DFT results

* NiSbTe(0 1 1) surface (Pmn2₁), terminated by a half layer of Te over Sb: DFT-r2SCAN work function 4.78 eV
* Co₂Ni₃Cu(1 0 0) surface (P4/mmm), terminated by a half layer of Co₂Cu over 3 Ni: DFT-r2SCAN γ_surf 2.46 J m⁻²